DFT results

Compound	Symmetry	Theory	Result
monoclinic barium carbonate	-	HSE06	computed least direct gap 6.41 eV
Ba2PCl	#166	r²SCAN+rVV10	mean electron effective mass 0.48 electron masses